compound  space group  system  method  result
InP  F-43m  recoiling In atom, bonded to 4 P, 144-atom cell at 0 K, kicked along [0.34 0.92 -1], 49° from pointing at a bonded neighbour, on a line that passes 1.0 Å from the In atom 4.0 Å ahead  r2SCAN molecular dynamics  maximum PKA displacement at a recoil energy of 6.91 eV 2.43 angstrom; maximum PKA displacement at a recoil energy of 8.29 eV 2.68 angstrom; maximum PKA displacement at a recoil energy of 9.95 eV 2.99 angstrom; maximum PKA displacement at a recoil energy of 11.9 eV 3.47 angstrom; maximum PKA displacement at a recoil energy of 13.1 eV 3.99 angstrom; maximum PKA displacement at a recoil energy of 14.3 eV 5.40 angstrom
GaP  F-43m, No. 216  P recoil, struck atom bonded to 4 Ga, 144 atoms per cell, 0 K, momentum transfer along [1 0.08 0.09], 55° off the direction to a bonded atom, Ga lying 4.3 Å downrange at a lateral offset of 1.4 Å  r2SCAN molecular dynamics  maximum PKA displacement at a recoil energy of 6.91 eV 1.43 angstrom; maximum PKA displacement at a recoil energy of 9.95 eV 2.27 angstrom; maximum PKA displacement at a recoil energy of 11.9 eV 2.71 angstrom; maximum PKA displacement at a recoil energy of 14.3 eV 3.01 angstrom; maximum PKA displacement at a recoil energy of 15.7 eV 5.00 angstrom; maximum PKA displacement at a recoil energy of 17.2 eV 5.33 angstrom
AlF3  -  Al recoil, α-AlF3 (PKA with 6 bonded F), 176 atoms, 0 K, recoil ~3° off [11-20], angle to closest bond 38°, closest approach of the path 0.2 Å to the Al atom 4.8 Å ahead  r2SCAN molecular dynamics  maximum PKA displacement at a recoil energy of 11.9 eV 1.58 angstrom; maximum PKA displacement at a recoil energy of 14.3 eV 1.81 angstrom; maximum PKA displacement at a recoil energy of 17.2 eV 1.97 angstrom; maximum PKA displacement at a recoil energy of 20.6 eV 2.31 angstrom; maximum PKA displacement at a recoil energy of 24.8 eV 2.46 angstrom; maximum PKA displacement at a recoil energy of 29.7 eV 2.45 angstrom
ordered In0.5Ga0.5As  -  In recoil, CuAu-type ordered zincblende, As_4 first-neighbour shell, 144 atoms, T = 0 K, direction about 3° from [001] and 50° to the closest bond, passing 2.0 Å from the As atom 1.7 Å ahead  r2SCAN molecular dynamics  maximum PKA displacement at a recoil energy of 6.91 eV 2.74 angstrom; maximum PKA displacement at a recoil energy of 8.29 eV 3.06 angstrom; maximum PKA displacement at a recoil energy of 9.95 eV 3.34 angstrom; maximum PKA displacement at a recoil energy of 11.9 eV 3.60 angstrom; maximum PKA displacement at a recoil energy of 14.3 eV 3.84 angstrom; maximum PKA displacement at a recoil energy of 17.2 eV 4.50 angstrom
BN  -  N recoil, hexagonal BN structure, bonded to 3 B, 192-atom cell at 0 K, at r2SCAN+rVV10's lattice, kicked about 3° off [-1010], 3° from pointing at a bonded neighbour, on a line that passes 0.1 Å from the B atom 1.4 Å ahead  r2SCAN molecular dynamics  maximum PKA displacement at a recoil energy of 11.9 eV 0.51 angstrom; maximum PKA displacement at a recoil energy of 17.2 eV 0.59 angstrom; maximum PKA displacement at a recoil energy of 20.6 eV 0.62 angstrom; maximum PKA displacement at a recoil energy of 24.8 eV 0.66 angstrom; maximum PKA displacement at a recoil energy of 29.7 eV 0.70 angstrom; maximum PKA displacement at a recoil energy of 35.7 eV 0.81 angstrom